When LiNbO3-type ZnSnO3 in R3c (-0.75% biaxial strain in the (11-20) plane) is calculated with PBE0, the calculated band gap is 3.91 eV. Measurements on unstrained ZnSnO3 (R3c) find a band gap of 3.4 eV.

When Ti4Mo3 in C2/m (+3% biaxial strain in the (100) plane) is calculated with HSE (remark: doubtful: the average over energy may be far from the value at the Fermi level itself, and can even change the other way), the density of states N(E) averaged over approximately EF ± 0.2 eV is 0.874 states/eV per atom.

We ran GGA-PBEsol on BaRh3Sn2 in P6/mmm, no. 191 and found that its calculated band gap is 0.00 eV.

We ran GGA-PBEsol on Ga2AlP2As in I4/mmm, no. 139 and found that its atomic volume is 17.0 A^3/atom.

When K3O4F in I4/mmm, no. 139 is calculated with GGA-PBEsol, the formation energy is -1.30 eV per atom.

When Na3Ag3As2 in R-3m, no. 166 (+1.2% [1-100] uniaxial strain) is calculated with GGA-PBEsol, the E_strained − E_unstrained is 0.291 meV/atom and the axial stress under uniaxial loading (tensile positive) is 0.407 GPa.

We ran v2-sregTM on MnNi3Co2 in Amm2 and found that its calculated band gap is 0.00 eV.

When CaCo2Pb2 in I4/mmm, no. 139 is calculated with LAK (remark: doubtful: it includes the strain energy of another functional's geometry), the formation energy is 0.45 eV per atom.

When PdCd in Pm-3m, no. 221 is calculated with GW (G0W0 from PBEsol) (remark: doubtful), the mean Fermi speed is 8.793 10⁵ m/s.

When Cs2Rb2HgSb2 in R-3m, no. 166 ((0001) biaxial strain, ε = -1%) is calculated with r²SCAN, the electron band mass is 0.29 mₑ.

We ran r²SCAN+D3(BJ) on HfZrVS6 in Cm (no spin) and found that its density of states N(E) averaged over approximately EF ± 0.4 eV is 0.607 states/eV per atom and its energy relative to the ferromagnetically initialized configuration is 334.9 meV per V atom.

When Mg2AlTaO6 in R3, no. 146 is calculated with LDA (remark: doubtful: it includes the strain energy of another functional's geometry), the formation energy is -3.21 eV per atom.

When NbAu2Co in P4/mmm is calculated with LDA, the atomic volume is 15.1 A^3/atom.

We ran HSE on Sr2NiO3F in P4/nmm, no. 129 and found that its net magnetic moment μ is 0.14 μB/atom.

When ordered In0.75Ga0.25As0.25Sb0.75 in R3m, no. 160 is calculated with PET-OMat-S (machine-learned potential) (remark: without LO-TO splitting), the maximum zone-center phonon frequency (no LO-TO splitting) is 196 cm^-1.

When CoNiSi2 in Pmc21, no. 26 ((001) biaxial strain, ε = -1%) is calculated with PET-OMat-S (machine-learned potential), the atomic volume is 11.8 A^3/atom.